Calculated properties

CaMnF6 (calcium manganese fluoride) in C2/m, #12, (010) surface plane, 11.4 Å film by DFT (r2SCAN) => electron affinity 6.09 eV
RhCo5Ni2 in Pmmn by hybrid DFT (HSE06) => calculated band gap 0.00 eV